First-principles data

Task: estimate the r²SCAN+rVV10 with HSE06 band edges result for tetragonal Ba2ZrO4(110)/monoclinic TaON(100).
Answer: valence offset (film less substrate) 0.135 eV and conduction offset (film less substrate) 1.67 eV

Task: estimate the r²SCAN+rVV10 with HSE06 band edges result for orthorhombic P2O5(100)/tetragonal Sr4P2O(001).
Answer: valence offset (film less substrate) -6.73 eV and conduction offset (film less substrate) -1.03 eV

Task: estimate the r²SCAN+rVV10 with HSE06 band edges result for rhombohedral CaMgC2O6(10-14)/γ-AgI(111)A, lattice match 2.
Answer: valence offset (film less substrate) -2.29 eV and conduction offset (film less substrate) 2.63 eV

Task: estimate the r²SCAN+rVV10 with HSE06 band edges result for cubic GeTe(100)/monoclinic MgWO4(010).
Answer: valence offset (film less substrate) 3.53 eV and conduction offset (film less substrate) -1.01 eV

Q: What does r²SCAN+rVV10 with HSE06 band edges give for F-43m InP(110) on Pmmm KAuO2(010), fit 2?
A: The valence offset (film less substrate) is -0.502 eV and the conduction offset (film less substrate) is -2.02 eV.

Task: estimate the r²SCAN+rVV10 with HSE06 band edges result for cubic SrSe(100)/rhombohedral Ca2PI(0001), lattice match 2.
Answer: valence offset (film less substrate) 0.701 eV and conduction offset (film less substrate) 1.32 eV

Task: estimate the r²SCAN+rVV10 with HSE06 band edges result for trigonal Li2CeN2(0001)/CaFe2O4-type SrY2O4(100).
Answer: valence offset (film less substrate) 2.68 eV and conduction offset (film less substrate) 0.0565 eV

Q: What does r²SCAN+rVV10 with HSE06 band edges give for cubic CsAu(110)/rhombohedral Al2O3(0001)?
A: The valence offset (film less substrate) is 2.97 eV and the conduction offset (film less substrate) is -4.16 eV.